r2SCAN predicts that orthorhombic Fe3Ga (Immm) (uniaxial [010] strain of +2%, laterally clamped) has an electronic density of states near the Fermi level (within about 0.2 eV) of 0.487 states/eV per atom, an average Fermi velocity of 4.680 10⁵ m/s, a spin polarization around the Fermi energy of -35.58 %, a maximum local spin moment of 2.751 μB, a strain energy per atom of 4.532 meV per atom and a stress along the uniaxial loading direction (positive for tension) of 5.725 GPa. In the lab, unstrained Fe3Ga (Fm-3m) shows an ordered moment of 2.18 μB (for Fe, 298 K, site D). r2SCAN predicts that TiMo7 (P4/mmm) (-1% biaxial strain in the (001) plane) has a lowest Γ-point phonon frequency excluding acoustic modes (imaginary reported as negative) of 156.8 cm⁻¹. r2SCAN predicts that double perovskite NaLa2TaO6 (+2% axial strain in the [100] direction) has a static εr of 28.5. PBEsol predicts that thortveitite-type Sc2Ge2O7 (C2/m) has a lowest Γ-point phonon frequency excluding acoustic modes (imaginary reported as negative) of -57.83 cm⁻¹, a one-third of the trace of the high-frequency dielectric tensor of 3.888 and a directionally averaged long-wavelength refractive index of 1.972. Experimentally, Sc2Ge2O7 (C2/m) has a refractive index of 1.847. HSE06+BSE predicts that hexagonal CsPbCO3F (P-6m2) ((0001) biaxial strain, ε = +0.5%) has a binding energy of the first direct exciton of 0.680 eV, a spectral position of the lowest-energy bright exciton of 4.346 eV and a refractive index at 589 nm including excitonic effects of 2.004. PBEsol predicts that rhombohedral KAuH2 (R-3m) has a stiffness matrix element C13 of 11.09 GPa, a stiffness matrix element C33 of 21.70 GPa, a stiffness matrix element C44 of 4.10 GPa, a νH of 0.377, a vL (polycrystal) of 1.911 km s⁻¹ and a transverse sound velocity vt of the polycrystalline aggregate of 0.851 km s⁻¹. r2SCAN predicts that tetragonal CrRh2Sn (I4/mmm) (+2% axial strain in the [110] direction) has a magnetization M of 0.00 μB per atom. MACE-MPA-0 (machine-learned potential) predicts that hexagonal HfV2B6 (P6/mmm) has a stiffness matrix element C44 of 228.3 GPa, a νH of 0.184, a vL (polycrystal) of 8.816 km s⁻¹, a transverse sound velocity vt of the polycrystalline aggregate of 5.486 km s⁻¹ and a θD^el of 879.7 K. TPSS predicts that cubic ScMn5 (F-43m) (remark: not the ground state; doubtful: it includes the strain energy of another functional's geometry) has a ΔHf of 0.49 eV/atom. PBEsol gives VMoIrAu (Pmmm) (on the lattice of VMoIrRh) an electronic density of states near the Fermi level (within about 0.2 eV) of 0.733 states/eV per atom, an average Fermi velocity of 3.694 10⁵ m/s, a direction-averaged Drude plasma frequency of 5.375 eV and a product of resistivity and electron mean free path, averaged over directions of 9.001 10⁻¹⁶ Ω m². LDA gives trigonal RbCdYBr6 (P312) (remark: doubtful: it includes the strain energy of another functional's geometry) a ΔHf of -1.77 eV/atom. r2SCAN gives tetragonal Mg9InSi2 (P4/mmm) an electronic density of states near the Fermi level (within about 0.4 eV) of 0.340 states/eV per atom. LDA gives orthorhombic BaRh2GeP (Fmm2) a calculated band-gap energy of 0.00 eV. r2SCAN predicts that tetragonal Pd5Pt (P4/mmm) has an electronic density of states near the Fermi level (within about 0.2 eV) of 2.006 states/eV per atom. HSE06 predicts that monoclinic ordered AlP0.5Sb0.5 (C2/m) (in the Ga2PSb lattice) has an electronic density of states near the Fermi level (within about 0.2 eV) of 0.308 states/eV per atom and an average Fermi velocity of 10.46 10⁵ m/s. PBEsol gives cubic TiAgCu4 (F-43m) a K0 of 158 GPa. HSE06 gives orthorhombic In3P2As (Imm2) a calculated band-gap energy of 1.13 eV. LDA predicts that orthorhombic Zr2AuZn (Cmmm) (remark: doubtful: it includes the strain energy of another functional's geometry) has a ΔHf of -0.39 eV/atom. PBEsol predicts that orthorhombic MgMn2Hg2Te5 (Imm2) (in the MgCd2Hg2Te5 lattice) has a maximum local spin moment of 4.410 μB. rVV10 predicts that monoclinic TiPt2S3Se3 (Cm) ((001)-plane biaxial strain: -2.25%, cell clamped out of plane) (remark: without LO-TO splitting) has a top zone-centre optical mode of 390 cm⁻¹. r2SCAN predicts that tetragonal ordered PbS0.5Se0.5 (I41/amd) (under 1 GPa pressure) (remark: without LO-TO splitting) has a top zone-centre optical mode of 180 cm⁻¹. PET-OMat-S (machine-learned potential) gives ilmenite-type MnNiO3 (R-3) ((0001) biaxial strain, ε = -1%) a lowest Γ-point phonon frequency excluding acoustic modes (imaginary reported as negative) of 184.3 cm⁻¹. r2SCAN predicts that TaZrMoP3 (R3) (on the lattice of TaNbMoP3) has a calculated band-gap energy of 0.00 eV. AM05 predicts that B19 TiAu (Pmma) has a calculated band-gap energy of 0.00 eV. r2SCAN gives hexagonal Zr3W3Ge2Si (P-62m) (remark: without LO-TO splitting) a top zone-centre optical mode of 426 cm⁻¹. PBEsol gives TiSi3C4 (P3m1) (remark: without LO-TO splitting) a top zone-centre optical mode of 854 cm⁻¹. PET-OMat-S (machine-learned potential) gives trigonal In2Ga2As3Sb (P3m1) ((0001) biaxial strain, ε = +0.5%) a V/N of 28.6 Å³ per atom. AM05 predicts that alpha-Ti (P63/mmc) (+0.5% uniaxial strain along [11-20]) has an electronic density of states near the Fermi level (within about 0.2 eV) of 1.141 states/eV per atom, an average Fermi velocity of 2.669 10⁵ m/s, a strain energy per atom of 0.099 meV per atom and a stress along the uniaxial loading direction (positive for tension) of 0.675 GPa. PET-OMat-S (machine-learned potential) gives monoclinic HgIn2PbBr4 (C2/m) a V/N of 35.9 Å³ per atom. SevenNet-0 (machine-learned potential) gives monoclinic Li2Ga2SeS3 (C2) a transverse sound velocity vt of the polycrystalline aggregate of 2.377 km s⁻¹ and a θD^el of 284.4 K. revPBE0+SOC predicts that monoclinic InGa3TeSeS2 (Cm) (remark: doubtful: it includes the strain energy of another functional's geometry) has a ΔE_mix vs. Cm Ga4TeSeS2 and Cm In4TeSeS2 of 19.73 meV per atom. r2SCAN predicts that tetragonal Hf2Pb (I4/mmm) has a lowest Γ-point phonon frequency excluding acoustic modes (imaginary reported as negative) of 119.8 cm⁻¹.